First-principles data

formula, space group, case, theory, remark, result
Ca2MgN6C6O6, R-3, -, DFT-r2SCAN, -, ⟨ε_∞⟩ 3.306; orientationally averaged refractive index in the long-wavelength limit 1.818; linear birefringence (e-ray index minus o-ray index) -0.314
Cd2GeSiAsP3, "P1, #1", -, DFT-r2SCAN, -, ⟨ε_∞⟩ 10.74; orientationally averaged refractive index in the long-wavelength limit 3.277
LaNbSe4, P2/c, -, DFT-PBEsol, doubtful, ⟨ε_∞⟩ 15.01; orientationally averaged refractive index in the long-wavelength limit 3.874
InGaY2N4 (indium gallium yttrium nitride), "R3m, #160", +2.4% uniaxial deformation along [11-20], DFT-r2SCAN, doubtful, ⟨ε_∞⟩ 6.900; orientationally averaged refractive index in the long-wavelength limit 2.627
CsScS2 (cesium scandium sulfide), "C2/c, #15", -, DFT-PBEsol, -, ⟨ε_∞⟩ 3.707; orientationally averaged refractive index in the long-wavelength limit 1.925
Na2CdSSe, Cm, -, DFT-PBEsol, doubtful, ⟨ε_∞⟩ 5.806; orientationally averaged refractive index in the long-wavelength limit 2.410
HgLaO6I, "P312, #149", -, DFT-PBEsol, -, ⟨ε_∞⟩ 4.472; orientationally averaged refractive index in the long-wavelength limit 2.115; linear birefringence (e-ray index minus o-ray index) -0.148
Fr2LaInI6, Fm-3m, -, DFT-r2SCAN, -, ⟨ε_∞⟩ 3.753; orientationally averaged refractive index in the long-wavelength limit 1.937; linear birefringence (e-ray index minus o-ray index) 0.000
Zn4MgS4Te, "P1, #1", -, DFT-r2SCAN, -, ⟨ε_∞⟩ 5.544; orientationally averaged refractive index in the long-wavelength limit 2.355
Sr2PtO4, Cmmm, -, r2SCAN+D3(BJ), -, ⟨ε_∞⟩ 4.048; orientationally averaged refractive index in the long-wavelength limit 2.012
Cs2AuP (cesium gold phosphide), "Cmcm, #63", -, DFT-r2SCAN, doubtful, ⟨ε_∞⟩ 6.297; orientationally averaged refractive index in the long-wavelength limit 2.510
TaSrNO2, "P4mm, #99", -, DFT-r2SCAN, -, ⟨ε_∞⟩ 5.154; orientationally averaged refractive index in the long-wavelength limit 2.270
SnCs2BrCl3I2, "Fmm2, #42", "(100) biaxial strain, ε = +1%", DFT-PBEsol, doubtful, ⟨ε_∞⟩ 3.772; orientationally averaged refractive index in the long-wavelength limit 1.942
Ba3Y4O9, R3, -, r2SCAN+D3(BJ), -, ⟨ε_∞⟩ 3.902; orientationally averaged refractive index in the long-wavelength limit 1.976; linear birefringence (e-ray index minus o-ray index) 0.022
AgSrSCl, "P4/nmm, #129", -2.4% uniaxial deformation along [001], DFT-PBEsol, doubtful, ⟨ε_∞⟩ 5.977; orientationally averaged refractive index in the long-wavelength limit 2.445
La4SeS3F4, Fmm2, -, DFT-r2SCAN, -, ⟨ε_∞⟩ 5.374; orientationally averaged refractive index in the long-wavelength limit 2.318